Q: What does r2SCAN+rVV10 give for one CO2 molecule in GeS2 glass (transition-state structure in one cell's limiting constriction, whose centre lies 2.52 Å from the nearest atom of the undistorted network, shortest contact 2.88 Å from guest O to host S) (remark: a learned potential made the glass; the barrier is only a lower bound for its path)?
A: The harmonic wavenumber of the guest with the glass held still (7th highest mode) is 100 cm-1 and the harmonic wavenumber of the guest with the glass held still (8th highest mode) is 90 cm-1.